Computed values

With binary-encounter-Bethe (BEB) theory on G0W0 levels//ωB97X-D3(BJ), we obtain for gaseous Te(tBu) (name: (tert-butyl)tellurium) (remark: this method missed its lab check) a peak total electron-impact ionization cross section of 17.7 Å². With r2SCAN on HSE06 geometries, we obtain for Y on Al's site next to a vacancy of Al in wurtzite AlN [P63mc] (charge 0, spin 3/2, about Cs symmetry, nucleus: Al with 4 N at 1.87 to 1.89 Å, 1.89 Å from the atom with the most spin, mean of 2 alike) (remark: the isotropic part lacks core polarization) an isotropic ²⁷Al hyperfine coupling a of -8.45 MHz and an axial ²⁷Al hyperfine coupling b (A∥ = a + 2b) of 0.35 MHz. Calculations on SiHI2/CoSi2(111) (Si termination, PF3 precoverage 1.8 nm⁻²) (1.12 nm² cell) with rev-vdW-DF2 yield a shortest bond from adsorbate Si to surface Co of 2.29 Å, a shortest bond from adsorbate Si to surface Si of 2.83 Å, a I-Si bond length within the adsorbate of 2.54 Å and a Si-H bond length within the adsorbate of 1.50 Å. Calculations on the noncentrosymmetric orthorhombic Pca2₁ polymorph of ZrO2 ((101) film at +2% biaxial strain, uniform polarization reversal with the polar and spacer layers swapping roles) with HSE06 on r2SCAN+rVV10 geometries (remark: not checked against measurements) yield a switching barrier of 24.0 meV per formula unit. With r2SCAN+rVV10, we obtain for Si0.5Ge0.5(100) with the buckled-dimer p(2×2) reconstruction, originally bare, with an adsorbed Cl density of 3.3 atoms nm⁻² (1.23 nm² cell) (remark: from a provisional projection; one random arrangement of the alloy) a mean Cl-Si ICOHP (added Cl bonded to 1 Si) of -6.94 eV and a mean Cl-Si bond order ICOBI (added Cl bonded to 1 Si) of 0.88. Calculations on the band of the antisymmetric C-H stretch of CH3 bonded to N (the higher in wavenumber of 2 such; one mode per cell) at the reacting site after the step O-HfCl3* + MeNH2 → O-HfCl2(NHMe)* + HCl (earlier: HfCl4 binds at O-H and loses Cl as HCl) on α-cristobalite SiO2(101) with a single-silanol density of 4.9 nm⁻² (1.6 nm² cell) with DFT (PBEsol) (remark: not checked against measurements; another conformer than in r2SCAN+rVV10; the product may have lower forms; rough, from few k-points) yield an infrared intensity (per cell, summed over both in-plane directions) of 0.8 km/mol. With r2SCAN meta-GGA, we obtain for a silicon vacancy close to the Si(001)/HfSiO4 interface (8.6 Å into the Si from interface 1, the upper (001) face of Si against HfSiO4, at a site bonded to 4 Si) (remark: one site in one model; the same calculation in HSE06 missed its lab check) a transition level above valence band of Si (+1/0) of 0.05 eV. Calculations on an In atom (bonded to 1 H at 1.83 Å and 4 O at 2.02 to 2.19 Å; bonded to the added H; 1.3 Å into the amorphous In3GaZn2O8 from the interface) at an O vacancy with added 2 H (charge +2; 1.3 Å into the amorphous In3GaZn2O8 from the interface) in a stack of amorphous In3GaZn2O8 with an amorphous HfO2 overlayer with PBEsol ΔSCF on HSE06 geometries (remark: atoms' shifts narrowly missed their lab check; one small model of the interface) yield a core-level In 3d binding-energy shift (relative to the mean line inside the amorphous In3GaZn2O8 without the defect) of 0.44 eV, an initial-state part of the In 3d shift (relative to the mean line inside the amorphous In3GaZn2O8 without the defect) of 0.57 eV and a final-state (screening) part of the In 3d shift (relative to the mean line inside the amorphous In3GaZn2O8 without the defect) of -0.13 eV. With ωB97M-V without VV10//ωB97X-D3(BJ), we obtain for gaseous YH(NMe2)2 (name: bis(dimethylamido)hydridoyttrium) a dipole moment of 1.93 D. Calculations on Ga(Zn)-Ag(Zn) in wurtzite zinc monoxide (charge +1, spin 1/2, about C1 symmetry, nucleus: O with 4 Zn at 1.97 to 2.02 Å, 3.04 Å from the atom with the most spin) with HSE06 hybrid DFT yield a net p spin on the atom (in its PAW sphere) of 0.011 electrons. With r2SCAN meta-GGA, we obtain for a Ga atom (neighbours O at 1.88, 1.92, 1.93 and 1.94 Å; H at 1.69 Å; nearest metal Ga at 2.80 Å; 1.69 Å from the defect) at an O vacancy holding one H (charge +1; as H on metal; the missing O was bonded to 4 Ga; nearest metals Ga at 1.9 Å, Ga at 2.1 Å, Ga at 2.5 Å, Ga at 2.7 Å and Ga at 3.0 Å) in amorphous In-Ga oxide (In:Ga = 1:5) (remark: such values missed their lab check; a learned potential made the glass; the structure isn't a minimum in HSE06; includes a lasting rearrangement of the glass) a quadrupole coupling C_Q of ⁷¹Ga of 19.9 MHz and a field-gradient asymmetry η of 0.23. Calculations on an O atom (bonded to 1 In and 3 Zn; 3.15 Å from the defect) at an O vacancy (charge +2; the missing O was bonded to 1 In and 3 Zn; nearest metals Zn at 2.2 Å, Zn at 2.4 Å, Zn at 2.4 Å, In at 2.6 Å and Zn at 3.1 Å) in amorphous InZnO_x (In/Zn = 1/3) with r2SCAN meta-GGA (remark: such values missed their lab check; a learned potential made the glass) yield a quadrupole coupling C_Q of ¹⁷O of 2.70 MHz and a field-gradient asymmetry η of 0.85. Calculations on an O atom (bonded to 1 Ga and 2 Zn at 1.83 to 2.02 Å) in amorphous GaZnO_x (Ga/Zn = 1/5) (defect-free, quenched sample 6) with LAK on r2SCAN geometries (remark: such values missed their lab check; a learned potential made the glass; the sign means little, as η is near 1) yield a quadrupole coupling C_Q of ¹⁷O of -3.66 MHz. With r2SCAN-D4/SMD//B3LYP-D4, we obtain for the reaction of H3PO4 with Hf(OH)3–OHf(OH)3 (model compound for HfO2) that cleaves the Hf–O linkage in aqueous solution (3 further explicit waters, etchant at 1 mol/L, an alternative to the lowest path found, a path on which the metal first binds the new group) (remark: this method missed its lab check; the metal has fewer neighbors than in many solids, so may react far more easily than its film; the metal may hold too few waters; ωB97M-V's barriers on metals are below measured ones; forms with a further bridge, which can be much lower, were left out) a Gibbs energy barrier at 25 °C (largest rise from the reactants or any minimum reached first) of 59.2 kJ/mol. With r2SCAN meta-GGA, we obtain for a perfect crystal of fcc Cu (pulled normal to (117) at 0 K with the lateral lattice held and no shear, in its smallest cell, which allows no slip) a mean lateral stress (at the highest normal stress, tension positive) of 15.9 GPa. With HSE06 on r2SCAN geometries, we obtain for an O atom (bonded to 1 In and 2 Ga; 3.99 Å from the defect) at an O vacancy holding two H (charge +2; as one H on metal and a hydroxyl; the missing O was bonded to 3 Ga; nearest metals Ga at 1.5 Å, Zn at 2.9 Å, Ga at 3.0 Å, Ga at 3.0 Å and Ga at 3.0 Å) in amorphous indium gallium zinc oxide with an atomic ratio of In:Ga:Zn = 1:4:1 (remark: such values missed their lab check; a learned potential made the glass; includes a lasting rearrangement of the glass; the sign means little, as η is near 1) a quadrupole coupling C_Q of ¹⁷O of 5.60 MHz. Calculations on the reaction Ru(tmm)(CO)* → Ru(tmm)* + CO* on Al/Ru-terminated RuAl(110) (tmm: trimethylenemethane) with r2SCAN+rVV10//rev-vdW-DF2 (remark: this method puts whole depositions too far uphill; the slab's lower magnetic state isn't used) yield a reaction energy (each species adsorbed separately) of -0.19 eV. With r2SCAN meta-GGA, we obtain for an additional gold atom in the amorphous Ru80P20 matrix (relaxed from the largest voids, mean over sites) (remark: a learned potential made the glass) a Bader charge of Au (at the easiest hop's saddle) of -0.33 e, a Bader volume of Au (at the easiest hop's saddle) of 17.7 Å³, a magnetic moment of Au (at the easiest hop's saddle) of 0 μB and a distance from Au to its nearest atom (at the easiest hop's saddle) of 2.45 Å. With G0W0@ωB97X-D3(BJ)//ωB97X-D3(BJ), we obtain for gaseous Si(NMe2)2(OiPr) (name: bis(dimethylamido)(isopropoxo)silicon) (remark: not checked against measurements) a binding energy of occupied level 1 (counted from the highest, with levels of like energy grouped) of 7.1 eV, a binding energy of occupied level 2 (counted from the highest, with levels of like energy grouped) of 8.6 eV, a binding energy of occupied level 3 (counted from the highest, with levels of like energy grouped) of 9.2 eV, a binding energy of occupied level 4 (counted from the highest, with levels of like energy grouped) of 10.7 eV, a binding energy of occupied level 5 (counted from the highest, with levels of like energy grouped) of 11.1 eV and a binding energy of occupied level 6 (counted from the highest, with levels of like energy grouped) of 12.2 eV. Calculations on Nb on Sn's site in free-standing monolayer 1T-SnS2 with rev-vdW-DF2 (remark: a lower bound, as the guest's own compounds aren't counted; not checked against measurements) yield a formation energy when neutral (Sn-rich, with Nb from bcc Nb) of -1.17 eV and a formation energy when neutral (S-rich, with Nb from bcc Nb) of -2.27 eV. Calculations on the Cl dopant at the O site of amorphous Ga-Zn-O with cation ratio Ga:Zn = 5:1 (charge -1, as a chloride ion, with two electrons trapped near it, with Cl bonded to Ga at 2.36 Å, Ga at 2.45 Å) with r2SCAN meta-GGA (remark: a learned potential made the glass; the ion has left its site, so it's more like an interstitial near a neutral vacancy) yield a highest harmonic wavenumber of the defect's atoms, with the host held of 264 cm-1 and a Bader charge of that Cl of -0.65 e. Calculations on solid Cr(C12H15N)(CO)3 (C12H15N has SMILES C=CCN1CC(C)c2ccccc21) (molecular crystal, space group P21/c, 4 formula units per primitive cell) with r2SCAN+rVV10//rev-vdW-DF2 (remark: the same calculation in rev-vdW-DF2 missed its lab check on differences between like compounds; a free molecule wasn't fully relaxed) yield a static sublimation energy (no vibrations) of 131.7 kJ/mol and a sublimation enthalpy at 298 K (estimated as the static energy minus 2RT) of 126.8 kJ/mol. With r2SCAN meta-GGA, we obtain for a (110) slab of iridium [Fm-3m, #225] (16.3 Å slab, with a stepped cut in a cell of 2.72 × 7.69 Å) (remark: r2SCAN probably overstates the clean faces' magnetism) a work function of 5.2 eV. As measured, Ir (phase not stated) has a work function of 5.42 eV ((110) face, recommended literature value). With r2SCAN+rVV10, we obtain for a surface C atom (bonded to 3 C, and to O of the adsorbate; 0.1 Å above the adsorbate-free surface's top heavy atom) beside reacted H2O (split into OH (on C) and H (on C)) on bare diamond(100), with symmetric dimers (2×1) (coverage 0.99 per nm²) (remark: other products may be lower) a shortest bond length C-C of 1.54 Å, a longest bond length C-C of 1.61 Å and a bond length C-O (to the adsorbate) of 1.40 Å.